crystal	space group	method	remark	ΔH$_{mix}$ relative to Pb$_{2}$SeTe (P4/mmm) and Sn$_{2}$SeTe (P4/mmm) [meV atom⁻¹]
SnPbSeTe	I-4m2	SevenNet-l3i5 (machine-learned potential)	doubtful: the cell and its end members may not have kept one structure	2.450